orthorhombic LaN4Ta2 (#63) by HSE → DOS within ~0.4 eV of EF 0.136 states/eV per atom
orthorhombic IrPtSi4 (#70), Ga_Si, 1 out of 16 by GGA-PBEsol → DOS within ~0.4 eV of EF 0.251 states/eV per atom
tetragonal BiPd5Se (#123), Pb_Bi, 1 out of 4 by LDA (remark: doubtful: the average over energy may be far from the value at the Fermi level itself, and can even change the other way) → DOS within ~0.4 eV of EF 0.608 states/eV per atom
tetragonal Cu2InO4 (#88) by BEEF-vdW → DOS within ~0.4 eV of EF 0.416 states/eV per atom, spin polarisation in the vicinity of the Fermi level 24.58 %, maximum spin magnetic moment on a single atom 0.165 μB
tetragonal FeRh3Sc4 (#139), Sc_Rh (q = 0) (site 2 of 2), 32-atom supercell by GGA-PBEsol (remark: doubtful: the average over energy may be far from the value at the Fermi level itself, and can even change the other way) → DOS within ~0.4 eV of EF 0.496 states/eV per atom
tetragonal LiMgPd9W (#139) by GGA-PBEsol → DOS within ~0.4 eV of EF 0.768 states/eV per atom, Mg2WPd9–Li2WPd9 mixing energy (P4/mmm endmembers as reference) 3.950 meV/atom
trigonal AgCo (#164) by HSE (remark: doubtful: the run may have ended in a false, metastable or unconverged electronic or spin state) → DOS within ~0.4 eV of EF 0.310 states/eV per atom, spin polarisation in the vicinity of the Fermi level -28.96 %, maximum spin magnetic moment on a single atom 2.215 μB
hexagonal CGaNbTi (#187), Hf_Nb, 1 out of 8 by HSE → DOS within ~0.4 eV of EF 0.235 states/eV per atom